Computed values

Experimentally, FeTiSi (ordered Fe2P-type superstructure, orthorhombic, Ima2) has a density of 5.51 g/cm³ (X-ray density). We ran GGA-PBEsol on FeTiSi in #62 and found that its lattice constant a is 5.962 Å, its b lattice parameter is 3.864 Å, its cell parameter along the c axis is 6.642 Å, its mass density is 5.722 g cm⁻³, its mean nearest-neighbor separation is 2.353 Å and its minimum interatomic distance is 2.263 Å.

We ran r²SCAN on Ge substituting for In (site 2 of 6) in In2NP in P3m1 (1 in 18) and found that its lattice constant a is 3.839 Å, its cell parameter along the c axis is 18.97 Å, its d_avg (doped site to nearest atom) is 1.885 Å and its relative change in mean atomic volume is -0.813 %.